[DFT-r2SCAN] amorphous InZnO_x (In/Zn = 5/1), Zn atom (bonded to 4 O; 3.44 Å from the defect) at interstitial H (charge -1; as H on metal; nearest metals In at 1.9 Å, In at 2.0 Å, In at 2.9 Å, Zn at 3.1 Å and Zn at 3.4 Å) (remark: such values missed their lab check; a learned potential made the glass; usually not the lowest form at this charge): quadrupole coupling C_Q of ⁶⁷Zn = -21.1 MHz, field-gradient asymmetry η = 0.27
[ωB97M-V//ωB97X-D3(BJ)] reactant complex of the gas-phase ligand exchange MoCp2Cl2 + BH3 → MoHCp2Cl + BH2Cl, calculated as a singlet (remark: not checked against measurements): enthalpy at 298 K relative to the separated reactants = -80.2 kJ/mol
[r2SCAN+rVV10] initially bare 4H-SiC(11-20), after adsorbing 14.9 S per nm², 1.07 nm² cell (remark: a rebuilt layer, which a real surface needn't reach): mean Bader charge before the modification (lifted surface C bonded to 2 S of the added atoms) = -2.76 e, mean Bader charge after the modification (lifted surface C bonded to 2 S of the added atoms) = -0.25 e
[LC-ωPBE] O3≡Ge• dangling bond near the GeO2/Ge(001) interface, 3.7 Å into the amorphous GeO2 from interface 2, total charge 0, reaction: Ge• + H2O → Ge-OH + H (remark: one path at one site in one model; the released atom ends up bonded, not free; not checked against measurements): energy of the transition state relative to the neutral dangling bond alone and H2O in the gas = 1.58 eV, energy of the final state relative to the neutral dangling bond alone and H2O in the gas = -0.04 eV
[DFT-r2SCAN] Ru in Fm-3m, under negative hydrostatic pressure (remark: run without spin, though a magnetic state lies lower at the highest stress): lowest phonon frequency (over a small supercell's wavevectors without the translations, negative if imaginary, at 2% mean linear strain) = 1.87 THz
[DFT-r2SCAN] Cl substituting for Si at the (114)[1-10] symmetric tilt grain boundary in C11b MoSi2, one solute atom per 0.81 nm² (remark: not checked against measurements; the fracture surfaces are metastable; the host has moments that may be an artifact): Rice-Wang change in the work of separation per solute atom (negative if embrittling) (solute left where the cleavage finds it) = -3.76 eV, change in the work of separation per area (solute left where the cleavage finds it) = -0.74 J/m², free-surface segregation energy from a substitutional site in bulk MoSi2 (negative if bound) (solute left where the cleavage finds it) = -5.85 eV
[ωB97X-D3(BJ)] reactant-side complex (gas-phase ligand exchange, Ni(CH3)Cl + Al(CH3)3 → Ni(CH3)2 + Al(CH3)2Cl), 2S+1 = 3: Al-Cl distance (bond that the reaction forms) = 4.38 Å, Al-Cl Mayer bond order (bond that the reaction forms) = 0.00
[ωB97X-D3(BJ)] the gas-phase protolysis SiBr4 + HN(CH3)2 → SiBr3N(CH3)2 + HBr: Si-Br distance (reacting bond in the first reactant) = 2.18 Å, Si-Br Mayer bond order (reacting bond in the first reactant) = 1.26, Hirshfeld charge on the Si in the first reactant = 0.25 e, H-N distance (reacting bond in the second reactant) = 1.01 Å, H-N Mayer bond order (reacting bond in the second reactant) = 0.98